Relaxed structures from a DFT study of WOF4 adsorbed on Si-terminated tetragonal WSi2(112) precovered with 4.8 CH3 per nm²

They can include metastable forms and reference structures, such as a clean host or a free molecule. Learned potentials proposed many of the starting structures, and made any amorphous part.

A slab (C6F4H18OSi60W25, net moment 0.2 μB), relaxed in rev-vdW-DF2 with the first 48 atoms held:
114
Lattice="12.8777 0 0 -3.2607 9.6582 0 0 0 27.5" pbc="T T F"
Si 3.079 3.092 6
Si 9.518 3.092 6
Si -0.154 6.311 6
Si 6.285 6.311 6
Si 3.051 9.531 6
Si 9.49 9.531 6
Si 5.51 2.3 6.67
Si 11.949 2.3 6.67
Si 2.276 5.519 6.67
Si 8.715 5.519 6.67
Si -0.957 8.739 6.67
Si 5.482 8.739 6.67
W 1.479 1.485 7.322
W 7.918 1.485 7.322
W 4.685 4.705 7.322
W 11.124 4.705 7.322
W 1.451 7.924 7.322
W 7.89 7.924 7.322
Si 3.887 0.671 7.973
Si 10.326 0.671 7.973
Si 0.654 3.89 7.973
Si 7.093 3.89 7.973
Si 3.86 7.109 7.973
Si 10.299 7.109 7.973
Si 3.085 3.098 8.643
Si 9.524 3.098 8.643
Si -0.148 6.317 8.643
Si 6.29 6.317 8.643
Si 3.057 9.537 8.643
Si 9.496 9.537 8.643
W 5.493 2.283 9.294
W 11.932 2.283 9.294
W 2.26 5.503 9.294
W 8.699 5.503 9.294
W -0.973 8.722 9.294
W 5.465 8.722 9.294
Si 1.462 1.468 9.946
Si 7.901 1.468 9.946
Si 4.668 4.688 9.946
Si 11.107 4.688 9.946
Si 1.435 7.907 9.946
Si 7.874 7.907 9.946
Si 3.893 0.676 10.616
Si 10.332 0.676 10.616
Si 0.66 3.896 10.616
Si 7.099 3.896 10.616
Si 3.866 7.115 10.616
Si 10.304 7.115 10.616
W 3.086 3.1 11.257
W 9.525 3.1 11.261
W -0.147 6.32 11.257
W 6.291 6.319 11.256
W 3.059 9.539 11.259
W 9.497 9.539 11.256
Si 5.511 2.301 11.891
Si 11.947 2.302 11.889
Si 2.276 5.522 11.888
Si 8.716 5.519 11.889
Si -0.957 8.741 11.888
Si 5.481 8.742 11.891
Si 1.452 1.462 12.796
Si 7.894 1.464 12.806
Si 4.659 4.681 12.792
Si 11.097 4.681 12.802
Si 1.427 7.902 12.797
Si 7.864 7.899 12.794
W 3.905 0.692 13.138
W 10.347 0.69 13.141
W 0.674 3.911 13.136
W 7.111 3.912 13.14
W 3.879 7.129 13.138
W 10.318 7.131 13.135
Si 3.042 3.06 13.868
Si 9.484 3.06 13.883
Si -0.189 6.279 13.869
Si 6.247 6.278 13.866
Si 3.017 9.499 13.872
Si 9.457 9.495 13.868
Si 12.011 2.333 14.512
Si 5.532 2.368 14.517
Si 2.321 5.567 14.513
Si 8.739 5.593 14.512
Si -0.915 8.788 14.513
Si 5.537 8.774 14.518
C 12.074 2.307 16.407
C 5.497 2.351 16.414
C 2.31 5.558 16.413
C 8.71 5.66 16.406
C 5.519 8.738 16.415
C -0.927 8.777 16.413
H 0.234 2.108 16.724
H 8.51 6.698 16.721
H 2.072 0.123 16.784
H 8.504 0.076 16.791
H 11.412 1.54 16.832
H 4.741 1.653 16.8
H 6.491 2.064 16.789
H -1.091 3.295 16.8
H 5.282 3.365 16.79
H 1.579 4.843 16.818
H 7.942 4.999 16.831
H 3.314 5.297 16.783
H 9.697 5.374 16.802
H 2.067 6.568 16.781
H -1.643 8.046 16.817
H 4.812 7.989 16.8
H 0.082 8.534 16.782
H 6.53 8.509 16.791
F 8.829 2.419 17.419
F 10.113 1.169 19.225
W 9.215 2.817 19.229
F 7.56 3.703 19.212
O 10.407 4.017 19.165
F 8.899 2.509 21.046

A slab (C6F4H18OSi60W25), relaxed in rev-vdW-DF2 with the first 48 atoms held:
114
Lattice="12.8777 0 0 -3.2607 9.6582 0 0 0 27.5" pbc="T T F"
Si 3.079 3.092 6
Si 9.518 3.092 6
Si -0.154 6.311 6
Si 6.285 6.311 6
Si 3.051 9.531 6
Si 9.49 9.531 6
Si 5.51 2.3 6.67
Si 11.949 2.3 6.67
Si 2.276 5.519 6.67
Si 8.715 5.519 6.67
Si -0.957 8.739 6.67
Si 5.482 8.739 6.67
W 1.479 1.485 7.322
W 7.918 1.485 7.322
W 4.685 4.705 7.322
W 11.124 4.705 7.322
W 1.451 7.924 7.322
W 7.89 7.924 7.322
Si 3.887 0.671 7.973
Si 10.326 0.671 7.973
Si 0.654 3.89 7.973
Si 7.093 3.89 7.973
Si 3.86 7.109 7.973
Si 10.299 7.109 7.973
Si 3.085 3.098 8.643
Si 9.524 3.098 8.643
Si -0.148 6.317 8.643
Si 6.29 6.317 8.643
Si 3.057 9.537 8.643
Si 9.496 9.537 8.643
W 5.493 2.283 9.294
W 11.932 2.283 9.294
W 2.26 5.503 9.294
W 8.699 5.503 9.294
W -0.973 8.722 9.294
W 5.465 8.722 9.294
Si 1.462 1.468 9.946
Si 7.901 1.468 9.946
Si 4.668 4.688 9.946
Si 11.107 4.688 9.946
Si 1.435 7.907 9.946
Si 7.874 7.907 9.946
Si 3.893 0.676 10.616
Si 10.332 0.676 10.616
Si 0.66 3.896 10.616
Si 7.099 3.896 10.616
Si 3.866 7.115 10.616
Si 10.304 7.115 10.616
W 3.086 3.101 11.258
W 9.525 3.1 11.259
W -0.147 6.319 11.258
W 6.291 6.319 11.258
W 3.058 9.539 11.257
W 9.498 9.538 11.258
Si 5.51 2.301 11.889
Si 11.949 2.301 11.891
Si 2.276 5.521 11.89
Si 8.714 5.523 11.884
Si -0.957 8.741 11.889
Si 5.482 8.741 11.89
Si 1.454 1.461 12.796
Si 7.892 1.461 12.798
Si 4.659 4.682 12.796
Si 11.101 4.681 12.791
Si 1.425 7.901 12.798
Si 7.865 7.9 12.801
W 3.907 0.692 13.137
W 10.346 0.691 13.138
W 0.673 3.91 13.14
W 7.112 3.911 13.137
W 3.878 7.13 13.138
W 10.319 7.129 13.138
Si 3.045 3.059 13.871
Si 9.489 3.054 13.871
Si -0.188 6.277 13.872
Si 6.25 6.277 13.872
Si 3.017 9.498 13.87
Si 9.458 9.495 13.872
Si 12.01 2.331 14.519
Si 5.552 2.35 14.513
Si 8.784 5.533 14.492
Si 2.321 5.568 14.515
Si -0.908 8.785 14.515
Si 5.531 8.783 14.517
C 5.547 2.349 16.413
C 11.997 2.318 16.418
C 2.311 5.564 16.415
C 8.744 5.57 16.397
C -0.896 8.8 16.411
C 5.512 8.805 16.413
H 8.438 6.598 16.658
H 2.089 0.147 16.767
H 8.443 0.141 16.756
H 4.823 1.63 16.823
H 11.305 1.564 16.822
H 0.135 2.103 16.788
H 6.555 2.096 16.781
H 11.707 3.314 16.791
H 5.3 3.359 16.779
H 1.595 4.835 16.821
H 8.034 4.844 16.815
H 3.321 5.326 16.785
H 9.757 5.378 16.785
H 2.048 6.57 16.78
H 4.843 8.039 16.832
H -1.59 8.067 16.844
H 0.125 8.584 16.768
H 6.531 8.642 16.797
F 8.753 8.454 18.245
F 6.912 6.808 18.943
F 10.541 6.76 18.961
W 8.726 6.962 19.397
F 8.701 5.111 19.671
O 8.727 7.626 20.949

A slab (C6F4H18OSi60W25, net moment 0.2 μB), relaxed in rev-vdW-DF2 with the first 48 atoms held:
114
Lattice="12.8777 0 0 -3.2607 9.6582 0 0 0 27.5" pbc="T T F"
Si 3.079 3.092 6
Si 9.518 3.092 6
Si -0.154 6.311 6
Si 6.285 6.311 6
Si 3.051 9.531 6
Si 9.49 9.531 6
Si 5.51 2.3 6.67
Si 11.949 2.3 6.67
Si 2.276 5.519 6.67
Si 8.715 5.519 6.67
Si -0.957 8.739 6.67
Si 5.482 8.739 6.67
W 1.479 1.485 7.322
W 7.918 1.485 7.322
W 4.685 4.705 7.322
W 11.124 4.705 7.322
W 1.451 7.924 7.322
W 7.89 7.924 7.322
Si 3.887 0.671 7.973
Si 10.326 0.671 7.973
Si 0.654 3.89 7.973
Si 7.093 3.89 7.973
Si 3.86 7.109 7.973
Si 10.299 7.109 7.973
Si 3.085 3.098 8.643
Si 9.524 3.098 8.643
Si -0.148 6.317 8.643
Si 6.29 6.317 8.643
Si 3.057 9.537 8.643
Si 9.496 9.537 8.643
W 5.493 2.283 9.294
W 11.932 2.283 9.294
W 2.26 5.503 9.294
W 8.699 5.503 9.294
W -0.973 8.722 9.294
W 5.465 8.722 9.294
Si 1.462 1.468 9.946
Si 7.901 1.468 9.946
Si 4.668 4.688 9.946
Si 11.107 4.688 9.946
Si 1.435 7.907 9.946
Si 7.874 7.907 9.946
Si 3.893 0.676 10.616
Si 10.332 0.676 10.616
Si 0.66 3.896 10.616
Si 7.099 3.896 10.616
Si 3.866 7.115 10.616
Si 10.304 7.115 10.616
W 3.086 3.1 11.261
W 9.525 3.1 11.256
W -0.147 6.319 11.256
W 6.292 6.32 11.258
W 3.058 9.539 11.256
W 9.497 9.54 11.258
Si 5.507 2.303 11.889
Si 11.95 2.301 11.891
Si 2.277 5.519 11.89
Si 8.716 5.522 11.888
Si -0.958 8.743 11.891
Si 5.482 8.741 11.889
Si 1.455 1.464 12.808
Si 7.89 1.461 12.795
Si 4.659 4.68 12.801
Si 11.097 4.681 12.793
Si 1.425 7.899 12.791
Si 7.865 7.902 12.796
W 3.909 0.689 13.142
W 10.344 0.692 13.138
W 0.672 3.912 13.14
W 7.113 3.912 13.135
W 3.879 7.13 13.137
W 10.318 7.129 13.137
Si 3.047 3.058 13.883
Si 9.481 3.06 13.867
Si -0.19 6.277 13.866
Si 6.251 6.278 13.869
Si 3.019 9.492 13.867
Si 9.455 9.498 13.872
Si 5.589 2.319 14.51
Si 11.974 2.364 14.517
Si 2.309 5.581 14.516
Si 8.76 5.567 14.512
Si -0.891 8.762 14.518
Si 5.527 8.786 14.514
C 5.671 2.288 16.403
C 11.932 2.364 16.413
C 2.258 5.64 16.412
C 8.749 5.558 16.412
C -0.938 8.737 16.414
C 5.513 8.777 16.414
H 6.723 2.163 16.708
H 2.048 6.674 16.73
H 1.904 0.033 16.769
H 8.501 0.12 16.783
H 5.074 1.469 16.827
H 11.177 1.668 16.805
H 0.044 2.082 16.803
H 5.312 3.247 16.81
H 11.706 3.382 16.77
H 8.014 4.848 16.817
H 1.486 4.969 16.815
H 3.236 5.347 16.825
H 9.752 5.29 16.782
H 8.514 6.57 16.781
H -1.558 7.911 16.794
H 4.803 8.04 16.817
H 6.524 8.545 16.786
H 0.083 8.643 16.818
F 2.457 2.463 17.353
F 3.847 3.78 19.036
F 1.095 1.456 19.249
W 2.809 2.222 19.197
O 3.901 0.931 19.274
F 2.501 2.749 20.964

A slab (C6F4H18OSi60W25, net moment 0.2 μB), relaxed in rev-vdW-DF2 with the first 48 atoms held:
114
Lattice="12.8777 0 0 -3.2607 9.6582 0 0 0 27.5" pbc="T T F"
Si 3.079 3.092 6
Si 9.518 3.092 6
Si -0.154 6.311 6
Si 6.285 6.311 6
Si 3.051 9.531 6
Si 9.49 9.531 6
Si 5.51 2.3 6.67
Si 11.949 2.3 6.67
Si 2.276 5.519 6.67
Si 8.715 5.519 6.67
Si -0.957 8.739 6.67
Si 5.482 8.739 6.67
W 1.479 1.485 7.322
W 7.918 1.485 7.322
W 4.685 4.705 7.322
W 11.124 4.705 7.322
W 1.451 7.924 7.322
W 7.89 7.924 7.322
Si 3.887 0.671 7.973
Si 10.326 0.671 7.973
Si 0.654 3.89 7.973
Si 7.093 3.89 7.973
Si 3.86 7.109 7.973
Si 10.299 7.109 7.973
Si 3.085 3.098 8.643
Si 9.524 3.098 8.643
Si -0.148 6.317 8.643
Si 6.29 6.317 8.643
Si 3.057 9.537 8.643
Si 9.496 9.537 8.643
W 5.493 2.283 9.294
W 11.932 2.283 9.294
W 2.26 5.503 9.294
W 8.699 5.503 9.294
W -0.973 8.722 9.294
W 5.465 8.722 9.294
Si 1.462 1.468 9.946
Si 7.901 1.468 9.946
Si 4.668 4.688 9.946
Si 11.107 4.688 9.946
Si 1.435 7.907 9.946
Si 7.874 7.907 9.946
Si 3.893 0.676 10.616
Si 10.332 0.676 10.616
Si 0.66 3.896 10.616
Si 7.099 3.896 10.616
Si 3.866 7.115 10.616
Si 10.304 7.115 10.616
W 3.086 3.1 11.256
W 9.525 3.101 11.257
W -0.147 6.32 11.259
W 6.291 6.32 11.256
W 3.058 9.539 11.261
W 9.497 9.539 11.257
Si 5.51 2.3 11.889
Si 11.948 2.302 11.888
Si 2.276 5.523 11.891
Si 8.715 5.522 11.888
Si -0.956 8.74 11.891
Si 5.48 8.741 11.889
Si 1.453 1.461 12.792
Si 7.892 1.461 12.802
Si 4.658 4.679 12.794
Si 11.099 4.682 12.797
Si 1.428 7.903 12.806
Si 7.863 7.9 12.796
W 3.905 0.693 13.14
W 10.346 0.692 13.135
W 0.673 3.91 13.138
W 7.113 3.912 13.135
W 3.881 7.128 13.141
W 10.317 7.13 13.138
Si 3.041 3.059 13.866
Si 9.483 3.059 13.869
Si -0.189 6.279 13.872
Si 6.251 6.275 13.868
Si 3.018 9.499 13.883
Si 9.454 9.499 13.867
Si 11.993 2.347 14.513
Si 5.533 2.373 14.512
Si 2.332 5.554 14.518
Si 8.758 5.568 14.513
Si -0.934 8.806 14.517
Si 5.547 8.769 14.511
C 11.982 2.339 16.413
C 5.504 2.442 16.406
C 2.312 5.517 16.415
C 8.746 5.556 16.413
C 5.614 8.744 16.406
C -0.969 8.79 16.414
H 5.304 3.479 16.721
H 6.653 8.549 16.72
H 2.069 0.144 16.789
H 8.585 0.072 16.8
H 11.253 1.622 16.818
H 4.737 1.779 16.832
H 0.109 2.081 16.783
H 6.492 2.156 16.802
H 11.737 3.348 16.78
H 1.609 4.763 16.798
H 8.031 4.824 16.817
H 3.323 5.294 16.792
H 9.756 5.316 16.782
H 2.029 6.512 16.79
H 8.481 6.56 16.784
H 4.956 7.974 16.832
H -1.72 8.086 16.8
H 0.027 8.509 16.79
F 2.37 8.853 17.408
F 4.369 0.47 19.212
O 7.216 0.784 19.155
F 3.661 7.593 19.204
W 2.763 9.242 19.219
F 2.455 8.926 21.036

A slab (C6F4H18OSi60W25), relaxed in rev-vdW-DF2 with the first 48 atoms held:
114
Lattice="12.8777 0 0 -3.2607 9.6582 0 0 0 27.5" pbc="T T F"
Si 3.079 3.092 6
Si 9.518 3.092 6
Si -0.154 6.311 6
Si 6.285 6.311 6
Si 3.051 9.531 6
Si 9.49 9.531 6
Si 5.51 2.3 6.67
Si 11.949 2.3 6.67
Si 2.276 5.519 6.67
Si 8.715 5.519 6.67
Si -0.957 8.739 6.67
Si 5.482 8.739 6.67
W 1.479 1.485 7.322
W 7.918 1.485 7.322
W 4.685 4.705 7.322
W 11.124 4.705 7.322
W 1.451 7.924 7.322
W 7.89 7.924 7.322
Si 3.887 0.671 7.973
Si 10.326 0.671 7.973
Si 0.654 3.89 7.973
Si 7.093 3.89 7.973
Si 3.86 7.109 7.973
Si 10.299 7.109 7.973
Si 3.085 3.098 8.643
Si 9.524 3.098 8.643
Si -0.148 6.317 8.643
Si 6.29 6.317 8.643
Si 3.057 9.537 8.643
Si 9.496 9.537 8.643
W 5.493 2.283 9.294
W 11.932 2.283 9.294
W 2.26 5.503 9.294
W 8.699 5.503 9.294
W -0.973 8.722 9.294
W 5.465 8.722 9.294
Si 1.462 1.468 9.946
Si 7.901 1.468 9.946
Si 4.668 4.688 9.946
Si 11.107 4.688 9.946
Si 1.435 7.907 9.946
Si 7.874 7.907 9.946
Si 3.893 0.676 10.616
Si 10.332 0.676 10.616
Si 0.66 3.896 10.616
Si 7.099 3.896 10.616
Si 3.866 7.115 10.616
Si 10.304 7.115 10.616
W 3.086 3.101 11.258
W 9.525 3.1 11.259
W -0.148 6.319 11.258
W 6.291 6.319 11.258
W 3.058 9.539 11.257
W 9.498 9.538 11.258
Si 5.51 2.301 11.888
Si 11.949 2.301 11.891
Si 2.276 5.521 11.89
Si 8.713 5.523 11.884
Si -0.957 8.741 11.889
Si 5.482 8.741 11.89
Si 1.454 1.461 12.796
Si 7.892 1.462 12.798
Si 4.659 4.682 12.796
Si 11.101 4.681 12.791
Si 1.425 7.901 12.798
Si 7.865 7.9 12.801
W 3.907 0.692 13.137
W 10.346 0.691 13.138
W 0.673 3.91 13.14
W 7.112 3.911 13.137
W 3.878 7.131 13.138
W 10.319 7.129 13.139
Si 3.045 3.06 13.871
Si 9.488 3.054 13.871
Si -0.188 6.277 13.872
Si 6.25 6.278 13.872
Si 3.016 9.498 13.869
Si 9.457 9.495 13.872
Si 12.009 2.332 14.52
Si 5.552 2.351 14.513
Si 8.783 5.534 14.493
Si 2.32 5.569 14.515
Si -0.908 8.785 14.514
Si 5.528 8.785 14.516
C 5.546 2.349 16.413
C 11.996 2.319 16.418
C 2.311 5.564 16.415
C 8.741 5.574 16.398
C -0.893 8.801 16.41
C 5.508 8.81 16.413
H 8.428 6.6 16.657
H 2.091 0.148 16.767
H 8.437 0.146 16.753
H 4.822 1.63 16.823
H 11.305 1.566 16.822
H 0.135 2.105 16.788
H 6.553 2.095 16.782
H 11.706 3.316 16.79
H 5.299 3.359 16.779
H 1.595 4.836 16.821
H 8.034 4.845 16.818
H 3.321 5.325 16.785
H 9.755 5.389 16.788
H 2.05 6.57 16.781
H 4.839 8.045 16.832
H -1.585 8.067 16.845
H 0.128 8.587 16.766
H 6.527 8.649 16.798
F 8.772 8.483 18.216
F 6.923 6.861 18.948
F 10.551 6.788 18.953
W 8.739 7.01 19.393
F 8.703 5.163 19.693
O 8.752 7.698 20.935
